Simulation summary

Compound	Functional	Dopant segregation energy referenced to the bulk [eV]	Change in electron Schottky barrier height [eV]	ΔV (doped − undoped) [Å³]
Se_Si at the a-Ti0.50(Si,Ge)0.50/Si0.5Ge0.5 contact (sample 21, plane 1, site 1, neighbors: 1 Ti, 3 Ge, 1 Si)	r2SCAN (VASP, relaxed)	-1.91	-0.296	10.6